Simulation summary

r2SCAN+rVV10 predicts that ErTlS2 in R-3m (evaluated at temperature T = 300 K) has a Λ_median of heat-carrying phonons of 11 nm, a median v_g (heat carriers) of 1.8 km/s and a median lifetime of heat-carrying phonons of 5.9 ps.
DFT-r2SCAN predicts that IrAsS in Pca21 (evaluated at temperature T = 600 K) has a Λ_median of heat-carrying phonons of 89 nm, a median v_g (heat carriers) of 3.1 km/s and a median lifetime of heat-carrying phonons of 27 ps.
r2SCAN+rVV10 gives Bi3Se4Br in C2/m (evaluated at temperature T = 300 K) a Λ_median of heat-carrying phonons of 16 nm, a median v_g (heat carriers) of 1.2 km/s and a median lifetime of heat-carrying phonons of 12 ps.
DFT-r2SCAN predicts that Be2SrN2 in I4/mcm (evaluated at temperature T = 300 K) has a Λ_median of heat-carrying phonons of 15 nm, a median v_g (heat carriers) of 5.2 km/s and a median lifetime of heat-carrying phonons of 3.4 ps.
DFT-r2SCAN predicts that Pt2AgSe3 in P-3m1 (evaluated at temperature T = 300 K) has a Λ_median of heat-carrying phonons of 17 nm, a median v_g (heat carriers) of 1.5 km/s and a median lifetime of heat-carrying phonons of 11 ps.
DFT-r2SCAN gives SnGeO4 in Cmmm (at 300 K) a Λ_median of heat-carrying phonons of 68 nm, a median v_g (heat carriers) of 4.3 km/s and a median lifetime of heat-carrying phonons of 14 ps.
r2SCAN+rVV10 predicts that Ba2GaSbS5 in Pnma (at 600 K) has a Λ_median of heat-carrying phonons of 15 nm, a median v_g (heat carriers) of 2.0 km/s and a median lifetime of heat-carrying phonons of 6.2 ps.
DFT-r2SCAN predicts that Li4Be3(PO4)3Cl in P-43n (at 600 K) has a Λ_median of heat-carrying phonons of 52 nm, a median v_g (heat carriers) of 3.9 km/s and a median lifetime of heat-carrying phonons of 13 ps.